Task: estimate the r²SCAN+rVV10 with HSE06 band edges result for the hexagonal HfB2(11-20)/triclinic HfZrO4(101) [baddeleyite (-101)] interface (remark: this method failed a lab check: a barrier's change between two metals on one substrate).
Answer: E_c − E_F at the interface 1.19 eV and E_F − E_v at the interface 4.18 eV

Task: estimate the r²SCAN+rVV10 with HSE06 band edges result for the rhombohedral KSmS2(0001)/monoclinic V2O5(001) heterojunction (remark: 4f levels left out).
Answer: valence band offset of KSmS2 with respect to V2O5 2.20 eV and conduction band offset of KSmS2 with respect to V2O5 2.46 eV

Q: What does r²SCAN+rVV10 give for hexagonal BaNiO3(10-10) with a rhombohedral Sb(0001) overlayer (remark: this method failed a lab check: work of separation)?
A: The work of interfacial separation is 0.31 J/m^2.

Task: estimate the r²SCAN+rVV10 with HSE06 band edges result for In(101) in contact with fluorite-type CaF2(111).
Answer: E_c − E_F at the interface 3.37 eV

Task: estimate the DFT-r2SCAN result for AlP(001) covered by YSi.
Answer: γ_int 0.05 J/m^2

Task: estimate the r²SCAN+rVV10 result for V(110) on LaOCl(001) (matlockite structure).
Answer: interface distance d_int 1.95 Å

Q: What does r²SCAN+rVV10 with HSE06 band edges give for the tetragonal Ga2AsP(112) [zincblende (110)]/cubic BP(110) heterojunction?
A: The valence band offset of Ga2AsP with respect to BP is -0.03 eV and the conduction band offset of Ga2AsP with respect to BP is -0.22 eV.

Task: estimate the r²SCAN+rVV10 result for P6222 NbGe2(10-10) on Fddd Sc2Te3(001) (remark: this method failed a lab check: work of separation).
Answer: work of interfacial separation 1.08 J/m^2